Q: What does RPBE give for orthorhombic GeSiO4(110) (C2221) (10.2 Å film)?
A: The electron affinity is 3.91 eV.